First-principles data

Ca2TaWO6 (space group P2_1/c) / r²SCAN+U / rms displacement along one axis at 0 K (Ca) 0.048 Å / rms displacement along one axis at 0 K (Ta) 0.026 Å / rms displacement along one axis at 0 K (W) 0.026 Å / rms displacement along one axis at 0 K (O) 0.056 Å
Bi2Ge3O9 (space group P6_3/m) / r2SCAN / rms displacement along one axis at 0 K (Bi) 0.033 Å / rms displacement along one axis at 0 K (Ge) 0.037 Å / rms displacement along one axis at 0 K (O) 0.065 Å
TaPd2 (space group Immm) / r2SCAN / rms displacement along one axis at 0 K (Ta) 0.030 Å / rms displacement along one axis at 0 K (Pd) 0.035 Å
MgCd4S5 (space group R3m) / r²SCAN+rVV10 / rms displacement along one axis at 0 K (Mg) 0.061 Å / rms displacement along one axis at 0 K (Cd) 0.047 Å / rms displacement along one axis at 0 K (S) 0.054 Å
Sr6CdZr(BO3)6 (space group R-3) / r2SCAN / rms displacement along one axis at 0 K (Sr) 0.042 Å / rms displacement along one axis at 0 K (Cd) 0.038 Å / rms displacement along one axis at 0 K (Zr) 0.033 Å / rms displacement along one axis at 0 K (B) 0.054 Å / rms displacement along one axis at 0 K (O) 0.061 Å
PrNi2 (space group Fd-3m) / r2SCAN / rms displacement along one axis at 0 K (Pr) 0.038 Å / rms displacement along one axis at 0 K (Ni) 0.045 Å
Y3C4 (space group P4/mnc) / r2SCAN / rms displacement along one axis at 0 K (Y) 0.036 Å / rms displacement along one axis at 0 K (C) 0.061 Å
HfZrSi2O8 (space group I-4m2) / r2SCAN / rms displacement along one axis at 0 K (Hf) 0.026 Å / rms displacement along one axis at 0 K (Zr) 0.030 Å / rms displacement along one axis at 0 K (Si) 0.038 Å / rms displacement along one axis at 0 K (O) 0.053 Å
GaAl2N3 (space group Cm) / r2SCAN / rms displacement along one axis at 0 K (Ga) 0.034 Å / rms displacement along one axis at 0 K (Al) 0.042 Å / rms displacement along one axis at 0 K (N) 0.048 Å
Ca5SnS6 (space group C2/m) / r2SCAN / rms displacement along one axis at 0 K (Ca) 0.051 Å / rms displacement along one axis at 0 K (Sn) 0.043 Å / rms displacement along one axis at 0 K (S) 0.054 Å
Gd11Y5O24 (space group C2) / r2SCAN / rms displacement along one axis at 0 K (Gd) 0.030 Å / rms displacement along one axis at 0 K (Y) 0.035 Å / rms displacement along one axis at 0 K (O) 0.055 Å
Ba3Sc2O5Se (space group P4/mmm) / r2SCAN / rms displacement along one axis at 0 K (Ba) 0.037 Å / rms displacement along one axis at 0 K (Sc) 0.040 Å / rms displacement along one axis at 0 K (O) 0.062 Å / rms displacement along one axis at 0 K (Se) 0.048 Å
ZnGaAlO4 (space group Imma) / r2SCAN / rms displacement along one axis at 0 K (Zn) 0.039 Å / rms displacement along one axis at 0 K (Ga) 0.035 Å / rms displacement along one axis at 0 K (Al) 0.042 Å / rms displacement along one axis at 0 K (O) 0.049 Å
TiMnCoSn (space group F-43m) / r2SCAN / rms displacement along one axis at 0 K (Ti) 0.047 Å / rms displacement along one axis at 0 K (Mn) 0.048 Å / rms displacement along one axis at 0 K (Co) 0.051 Å / rms displacement along one axis at 0 K (Sn) 0.039 Å
Na3BS3 (space group C2/c) / r2SCAN / rms displacement along one axis at 0 K (Na) 0.086 Å / rms displacement along one axis at 0 K (B) 0.064 Å / rms displacement along one axis at 0 K (S) 0.059 Å
Sr3TiV2O9 (space group C2) / r²SCAN+U / rms displacement along one axis at 0 K (Sr) 0.040 Å / rms displacement along one axis at 0 K (Ti) 0.037 Å / rms displacement along one axis at 0 K (V) 0.036 Å / rms displacement along one axis at 0 K (O) 0.059 Å
Na4BaCl6 (space group Cmcm) / r²SCAN+rVV10 / rms displacement along one axis at 0 K (Na) 0.072 Å / rms displacement along one axis at 0 K (Ba) 0.044 Å / rms displacement along one axis at 0 K (Cl) 0.062 Å
Ca6TiO8 (space group Fm-3m) / r2SCAN / rms displacement along one axis at 0 K (Ca) 0.045 Å / rms displacement along one axis at 0 K (Ti) 0.039 Å / rms displacement along one axis at 0 K (O) 0.055 Å
Ag2MgSnS4 (space group P-42m) / r2SCAN / rms displacement along one axis at 0 K (Ag) 0.058 Å / rms displacement along one axis at 0 K (Mg) 0.062 Å / rms displacement along one axis at 0 K (Sn) 0.040 Å / rms displacement along one axis at 0 K (S) 0.056 Å
FeScIn2O6 (space group R3) / r²SCAN+U / rms displacement along one axis at 0 K (Fe) 0.038 Å / rms displacement along one axis at 0 K (Sc) 0.040 Å / rms displacement along one axis at 0 K (In) 0.033 Å / rms displacement along one axis at 0 K (O) 0.054 Å
Mn(SCN)2 (space group C2/m) / r²SCAN+rVV10 / rms displacement along one axis at 0 K (Mn) 0.057 Å / rms displacement along one axis at 0 K (C) 0.067 Å / rms displacement along one axis at 0 K (N) 0.075 Å / rms displacement along one axis at 0 K (S) 0.061 Å
Zr(HPO3)2 (space group P-3) / r²SCAN+rVV10 / rms displacement along one axis at 0 K (Zr) 0.038 Å / rms displacement along one axis at 0 K (H) 0.130 Å / rms displacement along one axis at 0 K (P) 0.044 Å / rms displacement along one axis at 0 K (O) 0.069 Å
Ba4OCl6 (space group P6_3mc) / r²SCAN+rVV10 / rms displacement along one axis at 0 K (Ba) 0.042 Å / rms displacement along one axis at 0 K (O) 0.062 Å / rms displacement along one axis at 0 K (Cl) 0.063 Å
ScGa2 (space group Imma) / r2SCAN / rms displacement along one axis at 0 K (Sc) 0.046 Å / rms displacement along one axis at 0 K (Ga) 0.044 Å
MnInCr2O6 (space group P1) / r²SCAN+U / rms displacement along one axis at 0 K (Mn) 0.037 Å / rms displacement along one axis at 0 K (In) 0.032 Å / rms displacement along one axis at 0 K (Cr) 0.035 Å / rms displacement along one axis at 0 K (O) 0.052 Å
Mg2ZnF6 (space group Pnnm) / r2SCAN / rms displacement along one axis at 0 K (Mg) 0.051 Å / rms displacement along one axis at 0 K (Zn) 0.044 Å / rms displacement along one axis at 0 K (F) 0.060 Å
layered double perovskite Cs4Bi2MnCl12 / r²SCAN+U+rVV10 / rms displacement along one axis at 0 K (Cs) 0.054 Å / rms displacement along one axis at 0 K (Bi) 0.037 Å / rms displacement along one axis at 0 K (Mn) 0.049 Å / rms displacement along one axis at 0 K (Cl) 0.071 Å
Ca3MoO6 (space group R-3) / r2SCAN / rms displacement along one axis at 0 K (Ca) 0.046 Å / rms displacement along one axis at 0 K (Mo) 0.032 Å / rms displacement along one axis at 0 K (O) 0.057 Å
RbCrSe2 (space group R3m) / r2SCAN / rms displacement along one axis at 0 K (Rb) 0.050 Å / rms displacement along one axis at 0 K (Cr) 0.043 Å / rms displacement along one axis at 0 K (Se) 0.042 Å
LaFe2SnO6 (space group P1) / r²SCAN+U / rms displacement along one axis at 0 K (La) 0.036 Å / rms displacement along one axis at 0 K (Fe) 0.041 Å / rms displacement along one axis at 0 K (Sn) 0.031 Å / rms displacement along one axis at 0 K (O) 0.056 Å
LiBa3IrO6 (space group C2/c) / r2SCAN / rms displacement along one axis at 0 K (Li) 0.102 Å / rms displacement along one axis at 0 K (Ba) 0.036 Å / rms displacement along one axis at 0 K (Ir) 0.027 Å / rms displacement along one axis at 0 K (O) 0.060 Å
VO(AsO4) (space group P2_1/c) / r²SCAN+rVV10 / rms displacement along one axis at 0 K (V) 0.040 Å / rms displacement along one axis at 0 K (As) 0.036 Å / rms displacement along one axis at 0 K (O) 0.059 Å